1. WMoS2Se2 [#6], two-dimensional (2D) nanosheet, 2 layers: GLLB-SC electron effective mass m* 0.45 m_e
2. HfMoN2 [#174], Zr-on-Hf substitution (3-fold site), 11.1% Zr: r2SCAN a-axis lattice constant 5.239 angstrom, unit cell dimension c 5.816 angstrom, average bond length at the dopant site (3 nearest neighbors) 2.117 angstrom, change in cell volume per atom 0.152 %
3. LuSi2TaO8 [#82], neutral O-site vacancy (site 1 of 2), 24-atom cell: PBE largest host-atom relaxation distance 0.239 angstrom
4. GeSb2Se2Te2 [#166], P-on-Se substitution, 1 in 8: PBEsol substitutional energy 0.88 eV
5. InGaAsSb [#160], (11-20) facet, 4.4 Å film: LDA E_vac − E_VBM 5.07 eV
6. stannite-type Cu2ZnSnS4, Al-on-Sn substitution, 1 in 4: PET-OMat-S+D3(BJ) (machine-learned potential) substitutional energy -1.66 eV
7. WZrSi2 [#26], (010) facet, 14.9 Å film: PBEsol work function Φ 3.52 eV
8. Hg2Zn8SeS5Te4 [#160]: PET-OMAD-S (machine-learned potential) elastic stiffness c44 19.86 GPa, highest zone-center phonon frequency of the computed cell 328.1 cm⁻¹
9. HfTiO4 [#31]: PBE theoretical bandgap 3.39 eV [measured: HfTiO4 (orthorhombic, Pbcn): optical gap 3.42 eV (film, annealed, indirect allowed transition, XPS Hf:Ti 0.38:0.62, optical absorption)]
10. TcNi [#123]: PBE density of states N(E) averaged over approximately E_F ± 0.4 eV 1.167 states/eV per atom, intraband plasma frequency ω_p (isotropic average) 7.361 eV, free-carrier plasma energy in the ab plane 7.677 eV, intraband plasma energy for polarisation parallel to the c axis 6.684 eV, ρ × λ (directional average) 4.524 10⁻¹⁶ Ω m², ρ_0λ within the basal plane 4.411 10⁻¹⁶ Ω m²
11. B1 ZrC, (001) facet, 4.7 Å film: optB88-vdW (remark: doubtful) density of states N(E) averaged over approximately E_F ± 0.2 eV 0.101 states/eV per atom
12. ScAlO3 [#155]: r2SCAN theoretical largest energy gap near the Fermi level 4.943 eV, theoretical energy gap between occupied and unoccupied states 4.943 eV
13. Ti2CdPb [#47], Mg-on-Cd substitution, 1 in 8: PBE substitutional energy 0.12 eV
14. wurtzite GaSb [#186], (10-10) facet, 15.2 Å film: r2SCAN specific surface energy 0.48 J m-2
15. In3N2As [#44]: PBEsol a-axis lattice constant 3.728 angstrom, b 11.35 angstrom, unit cell dimension c 5.340 angstrom, calculated density 6.578 g/cm^3, average nearest-neighbor distance ⟨d_NN⟩ 2.236 angstrom, shortest interatomic distance 2.167 angstrom
16. Sc2InGaO6 [#164], (10-10) facet, 11.7 Å film: WC E_vac − E_VBM 5.40 eV